First-principles data

[DFT-r2SCAN] CuAl₄Si in I4₁/amd: phonon-induced electrical resistivity parallel to the basal plane at 300 K = 12.48 micro-ohm cm, phonon contribution to the c-axis resistivity at 300 K = 13.08 micro-ohm cm, λ_e-ph = 0.376, electronic mean free path at T = 300 K = 11.44 nm